Computed values

Fd-3m Ge with [Be_Ge] = 1.4×10²¹ cm⁻³ (3.12% of lattice sites) (periodic neutral impurities, r2SCAN lattice of the undoped host, spin-orbit coupling neglected, conduction band minimum taken at the L point) was studied in TASK on r2SCAN geometries (remark: not checked against measurements), where its VBM energy of the doped crystal relative to the pristine VBM, after alignment at the host cores equals 0.264 eV, its unfolded weight at the valence band edge Ev equals 96 %, its Be share of the VB edge equals 2.8 %, its doping-induced conduction band edge shift (aligned at the host cores) equals 0.206 eV, its fraction of spectral weight preserved at the conduction band edge equals 95 % and its Be share of the CB edge equals 1.2 %. Ge-doped In2O3 (Ia-3, 4.8×10²⁰ cm⁻³, 1.56% of In sites substituted) (dopants: neutral and periodic, site neighbors: 6 O, lattice: undoped r2SCAN, site symmetry: -3, SOC: off) was studied in TASK on r2SCAN geometries (remark: not checked against measurements; another form is close in energy, and other methods may prefer it), where its VBM energy of the doped crystal relative to the pristine VBM, after alignment at the host cores equals -0.005 eV, its unfolded weight at the valence band edge Ev equals 95 %, its Ge share of the VB edge equals 0.0 %, its doping-induced conduction band edge shift (aligned at the host cores) equals -0.080 eV, its fraction of spectral weight preserved at the conduction band edge equals 99 % and its Ge share of the CB edge equals 1.4 %. Within LAK on r2SCAN geometries, thallium-doped Si3Ge (P-4m2) containing 7.5×10²⁰ cm⁻³ of substitutional Tl_Si (2.08% of that sublattice) (ordered alloy host, neutral dopants in a periodic supercell, site with 2 Si and 2 Ge neighbors, lattice fixed at undoped r2SCAN values, C2v site, without spin-orbit coupling) (remark: not checked against measurements; another form is close in energy, and other methods may prefer it) is found to have a VBM energy of the doped crystal relative to the pristine VBM, after alignment at the host cores of 0.214 eV, an unfolded weight at the valence band edge Ev of 83 %, a Tl share of the VB edge of 7.3 %, a doping-induced conduction band edge shift (aligned at the host cores) of 0.043 eV, a fraction of spectral weight preserved at the conduction band edge of 96 % and a Tl share of the CB edge of 0.9 %. Within TASK on r2SCAN geometries, carbon-doped InSb (F-43m) with a dopant concentration of 4.5×10²⁰ atoms/cm³ (3.12% of the antimony replaced) (non-SOC calculation, ordered array of charge-neutral dopants, undoped r2SCAN+rVV10 cell parameters) (remark: not checked against measurements) is found to have a VBM energy of the doped crystal relative to the pristine VBM, after alignment at the host cores of 0.012 eV, an unfolded weight at the valence band edge Ev of 96 %, a C share of the VB edge of 1.2 %, a doping-induced conduction band edge shift (aligned at the host cores) of -0.239 eV, a fraction of spectral weight preserved at the conduction band edge of 85 % and a C share of the CB edge of 3.4 %. Within r2SCAN on r2SCAN+rVV10 geometries, 2H-MoTe2 (P63/mmc) with W on 4.17% of the Mo sites (5.4×10²⁰ cm⁻³) (bulk layered crystal, periodic array of neutral dopants, at the undoped r2SCAN+rVV10 lattice, no spin-orbit coupling) (remark: not checked against measurements) is found to have a VBM energy of the doped crystal relative to the pristine VBM, after alignment at the host cores of -0.001 eV, an unfolded weight at the valence band edge Ev of 100 %, a W share of the VB edge of 2.2 %, a doping-induced conduction band edge shift (aligned at the host cores) of 0.004 eV, a fraction of spectral weight preserved at the conduction band edge of 99 % and a W share of the CB edge of 1.7 %. germanium-doped InAlP2 (P-4m2) containing 3.4×10²⁰ cm⁻³ of substitutional Ge_In (3.12% of that sublattice) (neutral dopants arranged periodically in an ordered alloy, fixed undoped r2SCAN cell, without spin-orbit interaction) was studied in LAK on r2SCAN geometries (remark: not checked against measurements), where its VBM energy of the doped crystal relative to the pristine VBM, after alignment at the host cores equals -0.012 eV, its unfolded weight at the valence band edge Ev equals 99 %, its Ge share of the VB edge equals 0.1 %, its VBM spin splitting (minority − majority) equals 0.006 eV, its doping-induced conduction band edge shift (aligned at the host cores) equals -0.033 eV and its fraction of spectral weight preserved at the conduction band edge equals 96 %. Within TASK on r2SCAN geometries, Pmc21 MgZnO2 doped with 1.3×10^21 cm^-3 Hf on Zn sites (6.25% substitution) (neutral dopants arranged periodically in an ordered alloy, fixed undoped r2SCAN cell, without spin-orbit interaction) (remark: not checked against measurements) is found to have a VBM energy of the doped crystal relative to the pristine VBM, after alignment at the host cores of -0.066 eV, an unfolded weight at the valence band edge Ev of 82 % and a Hf share of the VB edge of 0.1 %. Within r2SCAN on r2SCAN+rVV10 geometries, sulfur-doped 2H-MoSe2 (P63/mmc) at a doping level of 6.7×10²⁰ atoms/cm³ (2.08% Se-site substitution) (layered crystal in bulk form, neutral dopant superlattice, r2SCAN+rVV10 cell parameters of the undoped host, SOC excluded) (remark: not checked against measurements) is found to have a VBM energy of the doped crystal relative to the pristine VBM, after alignment at the host cores of 0.006 eV, an unfolded weight at the valence band edge Ev of 100 %, a S share of the VB edge of 0.7 %, a doping-induced conduction band edge shift (aligned at the host cores) of 0.007 eV, a fraction of spectral weight preserved at the conduction band edge of 99 % and a S share of the CB edge of 0.4 %. Within LAK on r2SCAN geometries, bulk AlN (P63mc) in which oxygen occupies 6.25% of the nitrogen positions (impurity density 3.0×10²¹ cm⁻³) (periodic dopants in charge state q = 0, undoped lattice parameters from r2SCAN, w/o SOC) (remark: not checked against measurements) is found to have a VBM energy of the doped crystal relative to the pristine VBM, after alignment at the host cores of -0.136 eV, an unfolded weight at the valence band edge Ev of 96 %, an O share of the VB edge of 1.5 %, a doping-induced conduction band edge shift (aligned at the host cores) of -0.770 eV, a fraction of spectral weight preserved at the conduction band edge of 70 % and an O share of the CB edge of 13 %. bromine-doped CdTe (F-43m) with a dopant concentration of 2.3×10²⁰ atoms/cm³ (1.56% of the tellurium replaced) (non-SOC calculation, ordered array of charge-neutral dopants, undoped r2SCAN+rVV10 cell parameters) was studied in TASK on r2SCAN geometries (remark: not checked against measurements), where its VBM energy of the doped crystal relative to the pristine VBM, after alignment at the host cores equals -0.025 eV, its unfolded weight at the valence band edge Ev equals 96 %, its Br share of the VB edge equals 0.1 %, its doping-induced conduction band edge shift (aligned at the host cores) equals -0.066 eV, its fraction of spectral weight preserved at the conduction band edge equals 98 % and its Br share of the CB edge equals 0.6 %. Se-doped Si (Fd-3m, 7.7×10²⁰ cm⁻³, 1.56 at.% substitutional Se) (periodic dopants in charge state q = 0, undoped lattice parameters from r2SCAN, w/o SOC) was studied in HSE06 on r2SCAN geometries (remark: not checked against measurements; its carriers are neither clearly free nor bound), where its VBM energy of the doped crystal relative to the pristine VBM, after alignment at the host cores equals -0.090 eV, its unfolded weight at the valence band edge Ev equals 97 % and its Se share of the VB edge equals 1.8 %. Within TASK on r2SCAN geometries, MgZnO2:Hf (Pmc2₁, No. 26) with Hf substituting for 3.12% of the Mg (6.6×10²⁰ cm⁻³) (neutral dopants arranged periodically in an ordered alloy, fixed undoped r2SCAN cell, without spin-orbit interaction) (remark: not checked against measurements) is found to have a VBM energy of the doped crystal relative to the pristine VBM, after alignment at the host cores of -0.011 eV, an unfolded weight at the valence band edge Ev of 91 %, a Hf share of the VB edge of 0.0 %, a doping-induced conduction band edge shift (aligned at the host cores) of -0.168 eV, a fraction of spectral weight preserved at the conduction band edge of 98 % and a Hf share of the CB edge of 1.4 %. Within LAK on r2SCAN geometries, antimony-doped InAs (F-43m) with a dopant concentration of 5.6×10²⁰ atoms/cm³ (3.12% of the arsenic replaced) (non-SOC calculation, ordered array of charge-neutral dopants, undoped r2SCAN+rVV10 cell parameters) (remark: not checked against measurements) is found to have a VBM energy of the doped crystal relative to the pristine VBM, after alignment at the host cores of 0.038 eV, an unfolded weight at the valence band edge Ev of 98 %, a Sb share of the VB edge of 6.1 %, a doping-induced conduction band edge shift (aligned at the host cores) of 0.041 eV, a fraction of spectral weight preserved at the conduction band edge of 98 % and a Sb share of the CB edge of 1.2 %. Within LAK on r2SCAN geometries, MgZnO2 (Pmc21) with Ce on 12.5% of the Zn sites (2.6×10²¹ cm⁻³) (ordered alloy, periodic array of neutral dopants, at the undoped r2SCAN lattice, no spin-orbit coupling) (remark: not checked against measurements) is found to have a VBM energy of the doped crystal relative to the pristine VBM, after alignment at the host cores of -0.125 eV, an unfolded weight at the valence band edge Ev of 84 %, a Ce share of the VB edge of 0.2 %, a VBM spin splitting (minority − majority) of 0.004 eV, a doping-induced conduction band edge shift (aligned at the host cores) of 0.121 eV and a fraction of spectral weight preserved at the conduction band edge of 83 %. Within TASK on r2SCAN+rVV10 geometries, γ-polytype InSe (R3m) where Cd occupies 2% of the In sites, dopant density 3.4 × 10²⁰ cm⁻³ (3D bulk layered phase, charge-neutral ordered dopants, site bonded to 3 Se and 1 In, upper half of its layer along z, undoped r2SCAN+rVV10 cell, 3m dopant site, no spin-orbit) (remark: not checked against measurements; another form is close in energy, and other methods may prefer it) is found to have a VBM energy of the doped crystal relative to the pristine VBM, after alignment at the host cores of 0.055 eV, an unfolded weight at the valence band edge Ev of 96 %, a Cd share of the VB edge of 1.5 %, a doping-induced conduction band edge shift (aligned at the host cores) of 0.040 eV, a fraction of spectral weight preserved at the conduction band edge of 99 % and a Cd share of the CB edge of 0.4 %. rhombohedral (R3m) InGaZnO4 in which 4% of the Zn is replaced by Hf ([Hf] = 4.9×10²⁰ cm⁻³) (host crystal with unmixed Ga and Zn layers at its undoped r2SCAN lattice constants, regularly spaced neutral dopants, without spin-orbit effects) was studied in r2SCAN (remark: not checked against measurements), where its VBM energy of the doped crystal relative to the pristine VBM, after alignment at the host cores equals -0.025 eV, its unfolded weight at the valence band edge Ev equals 84 %, its Hf share of the VB edge equals 0.1 %, its doping-induced conduction band edge shift (aligned at the host cores) equals -0.033 eV, its fraction of spectral weight preserved at the conduction band edge equals 99 % and its Hf share of the CB edge equals 0.4 %. aluminum-doped ZnSe (F-43m) with a dopant concentration of 6.9×10²⁰ atoms/cm³ (3.12% of the zinc replaced) (periodic dopants in charge state q = 0, undoped lattice parameters from r2SCAN, w/o SOC) was studied in TASK on r2SCAN geometries (remark: not checked against measurements), where its VBM energy of the doped crystal relative to the pristine VBM, after alignment at the host cores equals -0.074 eV, its unfolded weight at the valence band edge Ev equals 97 %, its Al share of the VB edge equals 0.1 %, its doping-induced conduction band edge shift (aligned at the host cores) equals -0.087 eV, its fraction of spectral weight preserved at the conduction band edge equals 100 % and its Al share of the CB edge equals 1.6 %. Within TASK on r2SCAN geometries, cubic SiC (3C, F-43m) doped with 7.6×10²⁰ cm⁻³ Ti (1.56% of the Si sites) (periodic dopants in charge state q = 0, undoped lattice parameters from r2SCAN, w/o SOC) (remark: not checked against measurements) is found to have a VBM energy of the doped crystal relative to the pristine VBM, after alignment at the host cores of -0.047 eV, an unfolded weight at the valence band edge Ev of 98 %, a Ti share of the VB edge of 0.9 %, a doping-induced conduction band edge shift (aligned at the host cores) of 0.003 eV, a fraction of spectral weight preserved at the conduction band edge of 95 % and a Ti share of the CB edge of 3.7 %. chlorine-doped TiO2 in the anatase (I41/amd) structure (Cl on 1.56% of O sites, 9.1×10²⁰ Cl atoms per cm³) (dopants neutral and periodically arranged, cell fixed at undoped r2SCAN, Wyckoff site symmetry m, no SOC) was studied in TASK on r2SCAN geometries (remark: not checked against measurements; another form is close in energy, and other methods may prefer it), where its VBM energy of the doped crystal relative to the pristine VBM, after alignment at the host cores equals -0.050 eV, its unfolded weight at the valence band edge Ev equals 90 %, its Cl share of the VB edge equals 1.1 %, its doping-induced conduction band edge shift (aligned at the host cores) equals 0.066 eV, its fraction of spectral weight preserved at the conduction band edge equals 94 % and its Cl share of the CB edge equals 0.1 %. SiC (polytype 3C, space group F-43m, dopant Mg, C-site dopant occupancy 6.25%, concentration 3.0×10²¹ cm⁻³) (periodically repeated neutral impurity with 3m point symmetry, at the pure host's r2SCAN lattice constants, SOC not included) was studied in HSE06 on r2SCAN geometries (remark: not checked against measurements; another form is close in energy, and other methods may prefer it), where its VBM energy of the doped crystal relative to the pristine VBM, after alignment at the host cores equals -0.328 eV, its unfolded weight at the valence band edge Ev equals 63 % and its Mg share of the VB edge equals 0.5 %. 2H-MoTe2 (P63/mmc) with Br on 2.08% of the Te sites (5.4×10²⁰ cm⁻³) (bulk layered crystal, periodic array of neutral dopants, at the undoped r2SCAN+rVV10 lattice, site symmetry m, no spin-orbit coupling) was studied in TASK on r2SCAN+rVV10 geometries (remark: not checked against measurements; another form is close in energy, and other methods may prefer it), where its VBM energy of the doped crystal relative to the pristine VBM, after alignment at the host cores equals -0.022 eV, its unfolded weight at the valence band edge Ev equals 97 %, its Br share of the VB edge equals 0.1 %, its VBM spin splitting (minority − majority) equals 0.024 eV, its doping-induced conduction band edge shift (aligned at the host cores) equals -0.019 eV and its fraction of spectral weight preserved at the conduction band edge equals 79 %. Within LAK on r2SCAN geometries, β-Ga2O3 (space group C2/m) doped with 1.6×10²¹ cm⁻³ Lu (4.17% substitution on the Ga sublattice) (periodic neutral impurity centers of C1h symmetry, 6 O in the first coordination shell, pristine r2SCAN lattice vectors, non-SOC calculation) (remark: not checked against measurements) is found to have a VBM energy of the doped crystal relative to the pristine VBM, after alignment at the host cores of -0.022 eV, an unfolded weight at the valence band edge Ev of 97 %, a Lu share of the VB edge of 0.2 %, a doping-induced conduction band edge shift (aligned at the host cores) of 0.135 eV, a fraction of spectral weight preserved at the conduction band edge of 96 % and a Lu share of the CB edge of 1.1 %. AlAs (F-43m) with Zn on 1.56% of the Al sites (3.4×10²⁰ cm⁻³) (periodic array of neutral dopants, at the undoped r2SCAN lattice, no spin-orbit coupling) was studied in r2SCAN (remark: not checked against measurements), where its VBM energy of the doped crystal relative to the pristine VBM, after alignment at the host cores equals 0.080 eV, its unfolded weight at the valence band edge Ev equals 87 %, its Zn share of the VB edge equals 2.9 %, its doping-induced conduction band edge shift (aligned at the host cores) equals 0.031 eV, its fraction of spectral weight preserved at the conduction band edge equals 99 % and its Zn share of the CB edge equals 0.5 %. rhombohedral (R3m) InGaZnO4 in which 6.25% of the In is replaced by La ([La] = 7.7×10²⁰ cm⁻³) (host crystal with unmixed Ga and Zn layers at its undoped r2SCAN lattice constants, regularly spaced neutral dopants, without spin-orbit effects) was studied in TASK on r2SCAN geometries (remark: not checked against measurements), where its VBM energy of the doped crystal relative to the pristine VBM, after alignment at the host cores equals 0.011 eV, its unfolded weight at the valence band edge Ev equals 98 %, its La share of the VB edge equals 0.1 %, its doping-induced conduction band edge shift (aligned at the host cores) equals 0.090 eV, its fraction of spectral weight preserved at the conduction band edge equals 96 % and its La share of the CB edge equals 0.2 %.